WC predicts that tetragonal Cu4 O3 (space group I4_1/amd) (under biaxial strain of -4.5% in the (001) plane) has a magnetic moment per atom of 0.09 μB per atom.
LAK predicts that hexagonal Er1 P2 (space group P6/mmm) has a magnetic moment per atom of 0.94 μB per atom.
DFT-LDA predicts that FeCo2Ni (space group P4/mmm) (+2% uniaxial strain along [100]) has a magnetic moment per atom of 1.47 μB per atom.
GGA-PBE gives tetragonal Ca2 Fe1 Mo1 Si2 (space group P-4m2) (under an applied pressure of 6 GPa) a magnetic moment per atom of 0.39 μB per atom.
GGA-PBEsol gives Zr2WVO8 (space group Cmmm) (-1.5% biaxial strain in the (001) plane, other dimensions held) a magnetic moment per atom of 0.25 μB per atom.
GGA-PBEsol gives orthorhombic C1 Fe3 (space group Pnma) (under biaxial strain of -2.4% in the (001) plane) a magnetic moment per atom of 1.19 μB per atom. Measurements on unstrained C1 Fe3 (cementite, Pnma) find a saturation moment per atom of 1.2 μB (291 K, average per Fe atom at 18 C).
rSCAN gives NdO2 (space group Fm-3m) (at 4 GPa) a magnetic moment per atom of 0.67 μB per atom.
DFT-LDA predicts that monoclinic Re1 Se4 Sn1 (space group P2/m) has a magnetic moment per atom of 0.03 μB per atom.
GGA-PBEsol gives L12 Fe3Ge (uniaxial ε_[110] = -1.5%, ε_⊥ = 0) a magnetic moment per atom of 1.55 μB per atom. In experiments on unstrained Fe3Ge (cubic, Pm-3m), the saturation moment per atom is 1.65 μB.
SCAN gives cubic Co1 Mn1 (space group Pm-3m) a magnetic moment per atom of 2.06 μB per atom.
GGA-PBE gives cubic Al1 Mn2 Nb1 (space group Fm-3m) (constrained to the VMn2Al lattice) a magnetic moment per atom of 0.49 μB per atom.
GGA-PBE gives TaCoB2 (space group Pnma) a magnetic moment per atom of 0.00 μB per atom.